Computed values

With r²SCAN, we obtain for CuNi<sub>2</sub>Se<sub>6</sub> in Pbca a shear modulus of 46 GPa and a Young's modulus of 114 GPa.
With r2SCAN+rVV10, we obtain for Y<sub>6</sub>WO<sub>12</sub> in R-3 a bulk modulus of 160 GPa.
Calculations on Li<sub>3</sub>Pr<sub>4</sub>CuMo<sub>8</sub>O<sub>32</sub> in C2 with r2SCANh yield a formation energy of -2.47 eV per atom.
Calculations on Zr<sub>21</sub>Si<sub>6</sub>C<sub>6</sub>N<sub>22</sub> in P-3m1 with r²SCAN yield a formation energy of -1.56 eV per atom.
Calculations on LiNi<sub>4</sub>Zn<sub>4</sub>GaGe<sub>2</sub> in Imma with r2SCAN+rVV10 yield a shear modulus of 52 GPa and a Young's modulus of 137 GPa.
With r²SCAN, we obtain for Ca<sub>8</sub>Gd<sub>15</sub>AuO<sub>32</sub> in C2/m a shear modulus of 40 GPa and a Young's modulus of 107 GPa.
Calculations on CsPt<sub>4</sub>CdB<sub>2</sub> in I-42m with r²SCAN yield a volume of 21.1 Å³ per atom.
Calculations on Y<sub>3</sub>NiPd in P2/m with r²SCAN yield a volume of 23.8 Å³ per atom.
With HSE, we obtain for Sc<sub>2</sub>(CN<sub>2</sub>)<sub>3</sub> in R-3c a calculated band gap of 4.71 eV.
Calculations on NaSnSb<sub>2</sub> in I-42d with r²SCAN yield a volume of 31.2 Å³ per atom.
With r²SCAN, we obtain for Sc3WRe5 in Imma a volume of 17.4 Å³ per atom.
Calculations on Sc<sub>12</sub>Hf<sub>11</sub>WN<sub>24</sub> in P-3m1 with r²SCAN yield a density of 9.19 g/cm³, an energy above competing phases of 26 meV/atom, a cohesive energy of 7.06 eV/atom and a states at Fermi level of 0.20 per eV per atom.